DFT results

r2SCAN and r2SCAN+rVV10 gives InBa3As3 (No. 62) a clamped-ion dielectric permittivity ε(∞) of 9.28, a lattice contribution to the static dielectric constant of 8.49, a RI of 3.05, a birefringence of 0.276, a reflectivity below the band gap of 0.256 and an αe of 40.8 Å³ per formula unit.